First-principles data

formula  method  minimum site-exchange energy with the second layer [eV]  activation energy of the reaction between O and H atoms [eV]  barrier for the reaction of OH with atomic hydrogen [eV]
Pt/Ir(111) at 300 °C and 100 Pa  RPBE  0.62  0.84  0.28
Pt on Rh(111) at 150 °C and 10000 Pa with −2% applied strain  RPBE  0.46  0.78  0.21